Simulation summary

AgS3SnY [#12]
functional: r²SCAN
mean Bader basin volume (Ag): 19.8 Å³
mean Bader basin volume (Y): 14.3 Å³
mean Bader basin volume (Sn): 22.7 Å³
mean Bader basin volume (S): 26.3 Å³